Calculated properties

Compound, Space group, Theory, Remark, Calculated bandgap [eV]
Au2BaP4, No. 70, HSE06, -, 0.68
Al2GeSe, P-4m2, G0W0 with spin-orbit coupling, -, 1.44
GaAg2BSe4, No. 82, HSE06, -, 1.93
La5LiSi4ON10, No. 1, HSE06, -, 3.42
In4RhPr, No. 51, r2SCAN+rVV10, 4f levels left out, 0.00
Ga2InNi3, No. 191, PBEsol, -, 0.00
Ti3GeO8, No. 71, r2SCAN+rVV10, -, 1.89
Fe2P3O10, P21/m, r2SCAN+U, -, 0.49